{"formula": "Mo₄Ti", "sg": "R-3m", "case": "(0001) surface, 9.1 Å thick film", "xc": "DFT-r2SCAN", "mean nearest-neighbour distance [Å]": 2.566, "film thickness t from the outermost nuclear positions [Å]": 7.601, "shortest nearest-neighbor distance [Å]": 2.450}
{"formula": "CoMoNb₂", "sg": "P4/mmm", "case": "(110) surface, 6.7 Å thick film", "xc": "DFT-PBEsol", "mean nearest-neighbour distance [Å]": 2.603, "film thickness t from the outermost nuclear positions [Å]": 4.415, "shortest nearest-neighbor distance [Å]": 2.461}
{"formula": "wurtzite BiIn", "case": "(11-20) surface, 7.1 Å thick film", "xc": "DFT-r2SCAN", "mean nearest-neighbour distance [Å]": 2.913, "film thickness t from the outermost nuclear positions [Å]": 5.301, "shortest nearest-neighbor distance [Å]": 2.899}
{"formula": "Pt₂Te", "sg": "P6₃/mmc", "case": "(0001) surface, 13.0 Å thick film", "xc": "DFT-r2SCAN", "mean nearest-neighbour distance [Å]": 2.651, "film thickness t from the outermost nuclear positions [Å]": 11.59, "shortest nearest-neighbor distance [Å]": 2.602}
{"formula": "Al₂In₃As₄Sb", "sg": "Imm2", "case": "(100) surface, 8.5 Å thick film", "xc": "DFT-HSE06", "mean nearest-neighbour distance [Å]": 2.544, "film thickness t from the outermost nuclear positions [Å]": 7.618, "shortest nearest-neighbor distance [Å]": 2.432}
{"formula": "ZrMnGe", "sg": "Pnma", "case": "(010) surface, 7.4 Å film", "xc": "DFT-PBEsol", "mean nearest-neighbour distance [Å]": 2.529, "film thickness t from the outermost nuclear positions [Å]": 5.820, "shortest nearest-neighbor distance [Å]": 2.426}
{"formula": "MoTi₄", "sg": "P2₁/m", "case": "(010) surface, 6.5 Å thick film", "xc": "DFT-r2SCAN", "mean nearest-neighbour distance [Å]": 2.604, "film thickness t from the outermost nuclear positions [Å]": 4.480, "shortest nearest-neighbor distance [Å]": 2.518}
{"formula": "Zn₂BeTe₃", "sg": "P3m1", "case": "(11-20) surface, 4.2 Å thick film", "xc": "DFT-HSE06", "mean nearest-neighbour distance [Å]": 2.468, "film thickness t from the outermost nuclear positions [Å]": 2.740, "shortest nearest-neighbor distance [Å]": 2.349}
{"formula": "HfWSi", "case": "(100) film, about 10 Å thick, with Ti for the outermost Hf", "xc": "DFT-PBEsol", "mean nearest-neighbour distance [Å]": 2.541, "thickness between the outermost atoms [Å]": 8.916, "distance from a substituted site to the nearest host atom in the film [Å]": 2.519}
{"formula": "Ti₂Bi₂O₇", "sg": "C2/m", "case": "(110) surface, 16.7 Å thick film", "xc": "DFT-HSE06", "mean nearest-neighbour distance [Å]": 1.861, "film thickness t from the outermost nuclear positions [Å]": 15.99, "shortest nearest-neighbor distance [Å]": 1.725}
{"formula": "CoPt2", "sg": "I4/mmm", "case": "(100) surface, 5.4 Å film", "xc": "DFT-r2SCAN", "mean nearest-neighbour distance [Å]": 2.460, "film thickness t from the outermost nuclear positions [Å]": 4.437, "shortest nearest-neighbor distance [Å]": 2.261}
{"formula": "CrAg₂O₂", "sg": "P-3m1", "case": "(10-10) surface, 10.1 Å thick film", "xc": "DFT-r2SCAN", "mean nearest-neighbour distance [Å]": 2.044, "film thickness t from the outermost nuclear positions [Å]": 9.326, "shortest nearest-neighbor distance [Å]": 1.872}
{"formula": "Al₈Cu₂Co₃", "sg": "Cmmm", "case": "(110) surface, 6.5 Å thick film", "xc": "DFT-r2SCAN", "mean nearest-neighbour distance [Å]": 2.379, "film thickness t from the outermost nuclear positions [Å]": 4.885, "shortest nearest-neighbor distance [Å]": 2.305}
{"formula": "ordered Mg₀.₄Cd₀.₆Te", "sg": "Imm2", "case": "(100) surface, 9.2 Å thick film", "xc": "DFT-HSE06", "mean nearest-neighbour distance [Å]": 2.767, "film thickness t from the outermost nuclear positions [Å]": 7.388, "shortest nearest-neighbor distance [Å]": 2.736}
{"formula": "Ta₂ZrC₃", "sg": "I4/mmm", "case": "(001) surface, 20.3 Å thick film", "xc": "DFT-r2SCAN", "mean nearest-neighbour distance [Å]": 2.207, "film thickness t from the outermost nuclear positions [Å]": 18.27, "shortest nearest-neighbor distance [Å]": 2.086}
{"formula": "Ag₂SrTe₂", "sg": "C2/c", "case": "(110) surface, 9.7 Å thick film", "xc": "DFT-HSE06", "mean nearest-neighbour distance [Å]": 2.832, "film thickness t from the outermost nuclear positions [Å]": 7.895, "shortest nearest-neighbor distance [Å]": 2.620}
{"formula": "PdWNb₆", "sg": "I4/mmm", "case": "(100) surface, 6.9 Å thick film", "xc": "DFT-r2SCAN", "mean nearest-neighbour distance [Å]": 2.742, "film thickness t from the outermost nuclear positions [Å]": 4.696, "shortest nearest-neighbor distance [Å]": 2.691}
{"formula": "GeTe2", "sg": "I-42d", "case": "(110) surface, 16.4 Å film", "xc": "DFT-PBEsol", "mean nearest-neighbour distance [Å]": 2.613, "film thickness t from the outermost nuclear positions [Å]": 14.44, "shortest nearest-neighbor distance [Å]": 2.590}
{"formula": "TaNbMoMn", "sg": "P4mm", "case": "(110) surface, 13.2 Å film", "xc": "DFT-r2SCAN", "remark": "doubtful: the cells may be in different spin or electronic states, so their differences needn't come from the stated change", "mean nearest-neighbour distance [Å]": 2.623, "film thickness t from the outermost nuclear positions [Å]": 11.18, "shortest nearest-neighbor distance [Å]": 2.473}
{"formula": "MnTlCs₂Cl₆", "case": "thin (110)-oriented layer, film thickness ~8 Å, plane indexed on the ordered lattice, I replacing the outermost Cl atoms", "xc": "DFT-PBEsol", "mean nearest-neighbour distance [Å]": 2.722, "thickness between the outermost atoms [Å]": 7.467, "distance from a substituted site to the nearest host atom in the film [Å]": 2.703}
{"formula": "CsGaP", "sg": "Immm", "case": "(100) surface, 7.7 Å film", "xc": "DFT-r2SCAN", "mean nearest-neighbour distance [Å]": 2.648, "film thickness t from the outermost nuclear positions [Å]": 9.388, "shortest nearest-neighbor distance [Å]": 2.096}
{"formula": "BiIn₂IrO₈", "sg": "Cmmm", "case": "(010) surface, 6.9 Å thick film", "xc": "DFT-HSE06", "remark": "not the ground state", "mean nearest-neighbour distance [Å]": 2.009, "film thickness t from the outermost nuclear positions [Å]": 6.250, "shortest nearest-neighbor distance [Å]": 1.893}
{"formula": "AlAu₂", "case": "thin (110)-oriented layer, around 10 angstroms thick, outermost gold swapped out for mercury", "xc": "DFT-PBEsol", "mean nearest-neighbour distance [Å]": 2.584, "thickness between the outermost atoms [Å]": 10.14, "distance from a substituted site to the nearest host atom in the film [Å]": 2.838}
{"formula": "BiZr", "sg": "P2₁3", "case": "(001) surface, 5.8 Å thick film", "xc": "DFT-r2SCAN", "mean nearest-neighbour distance [Å]": 3.036, "film thickness t from the outermost nuclear positions [Å]": 4.045, "shortest nearest-neighbor distance [Å]": 3.036}